First-principles data

| compound | symmetry | system | functional | surface formation energy [J/m2] |
|---|---|---|---|---|
| FePS (001) | P2₁/c | NSP calculation | r²SCAN | 1.24 |
| Ti₃TeS₅ (0001) | P3m1 | - | r2SCAN+rVV10 | 0.18 |
| Zr₃Sr₄O₁₀ (010) | Fmm2 | - | r²SCAN | 0.90 |
| Mo₄Ta (321) | I4/m | - | r²SCAN | 3.33 |